Simulation summary

- SrCl2 [P63/mmc]: GW (G₀W₀@PBE) calculated E_g^dir 6.003 eV; vs experimental value: SrCl2 (Fm-3m): band gap 7.5 eV
- Cs2O [R-3m]: HISS+SOC calculated E_g^dir 2.730 eV
- La3CuSnSe7 [P63]: PET-OMAD-S (machine-learned potential) V/N 25.9 A^3/atom
- CoPt3 [Pm-3m], +1.5% [110] uniaxial strain: r²SCAN DOS within ~0.2 eV of E_F 0.778 states/eV per atom, mean Fermi speed 4.183 10⁵ m/s, spin polarisation of the electronic states near the Fermi level -11.94 %, maximum site-projected spin moment 2.283 Bohr magnetons, strain energy per atom -64.60 meV per atom, uniaxial normal stress (compression negative) 3.762 GPa; vs experimental value: unstrained CoPt3 (Cu3Au type, Pm-3m): ordered moment 1.64 μB (for Co, atomically ordered)
- DyCuNiGe2 [I-4m2], -4.5% uniaxial strain along [100], other dimensions held: PBEsol net magnetization 0.95 μB/atom
- CoAl6Ge2 [P-62m], P-62m order with 42% unlike pairs: r²SCAN (remark: doubtful: a label or description may not fit the structure that was computed) total energy with respect to the P-62m configuration with 50% unlike-atom pairs 162.4 meV per atom
- ScPt5In2 [I4/mmm], biaxially strained by +1.5% in the (001) plane: r²SCAN lattice strain perpendicular to the (001) planes -1.781 %
- Hf2Zr2TiO10 [R3m]: CHGNet 0.3.0 (machine-learned potential) V/N 10.8 A^3/atom
- C [C2/m], -1% [100] uniaxial strain: PBEsol harmonic average of the effective mass of holes over crystal directions 0.521 m0, strain energy per atom 2.271 meV per atom, uniaxial normal stress (compression negative) -11.77 GPa; vs experimental value: unstrained C (diamond, Fd-3m): hole mass 0.75 m_e (298 K)
- Pd3NiSn2Sb6 [R-3], biaxially strained by +1.5% in the (10-10) plane: PET-MAD-S 1.6 (machine-learned potential) strain energy per atom 3.409 meV per atom, avg. in-plane stress (+ = tension) 1.574 GPa
- alpha-quartz SiO2 [P3221]: r²SCAN (remark: doubtful) relative energy E_rel (reference: Fd-3m structure) -19.87 meV per atom
- Hf3Se2Te4 [P-3m1]: HSEsol+SOC calculated bandgap 0.00 eV
- PbC2O4 [C2/c], (010) plane strained biaxially by +1.6%, remaining dimensions unchanged: rev-vdW-DF2 (remark: doubtful) electron effective mass 3.14 m0
- Y3Li4Ge4 [Immm]: MACE-MPA-0 (machine-learned potential) bulk modulus B 62 GPa
- BaZrO3 [I4/mcm], applied [110]–[001] shear of +4.5%: PET-OMat-S (machine-learned potential) (remark: doubtful) strain energy per atom 8.084 meV per atom, shear stress σ_s 3.791 GPa
- In7GaTe3Se5 [P3m1], biaxially strained by -1.5% in the (0001) plane: HSE06+D3 V/N 31.2 A^3/atom